Calculations on orthorhombic F7 Hf1 Lu1 in Imm2, orthorhombic with DFT (r2SCAN) yield a formation energy per atom of -4.16 eV atom⁻¹.
With DFT (r2SCAN), we obtain for monoclinic C3 Mo4 W4 in P2/m, monoclinic an atomic volume of 13.1 A^3/atom.
Calculations on RbCdAs in P63/mmc with DFT (r2SCAN) yield an ε<sub>∞</sub> (r2SCAN) of 11.83.
With r2SCAN+rVV10, we obtain for orthorhombic Fe1 Mn1 Rb1 S3 in C222<sub>1</sub>, orthorhombic a formation energy per atom of -1.04 eV atom⁻¹.
With the free ion's multiplets, we obtain for KYb(CO3)2 in R-3 a 300 K effective moment of the f-block ion in the free-ion limit of 4.5 Bohr magnetons.
Calculations on monoclinic Cl1 I5 Pt1 Tl2 in P2<sub>1</sub>, monoclinic with r2SCAN+rVV10 yield an atomic volume of 34.2 A^3/atom.
With DFT (r2SCAN), we obtain for Re2CoB2 in Immm an atomic volume of 9.8 A^3/atom.
Calculations on rhombohedral Cl6 K2 Mn1 V1 in R-3, rhombohedral with r2SCAN+U yield a crystal density of 2.67 g/cm^3 and a decomposition energy ΔE<sub>d</sub> (compound minus competing phases) of 21 meV per atom.
Calculations on orthorhombic H1 Ni1 Sb1 Sr1 in Pnma, orthorhombic with DFT (r2SCAN) yield an atomic volume of 18.6 A^3/atom.
Calculations on orthorhombic Be1 C1 O3 in Ama2, orthorhombic with PBE0 yield a formation energy per atom of -2.00 eV atom⁻¹. When Be1 C1 O3 (phase not stated) is measured, the formation enthalpy is -1025.1 kJ/mol (298.15 K).
Calculations on orthorhombic Ba1 Fe1 N1 O1 in Cmcm, orthorhombic with r2SCAN+rVV10 yield a computed energy gap of 1.31 eV.
Calculations on rhombohedral O3 Rb2 Sn2 in R-3m, rhombohedral with DFT (r2SCAN) yield a shear modulus of 23 GPa and a Young's modulus of 54 GPa.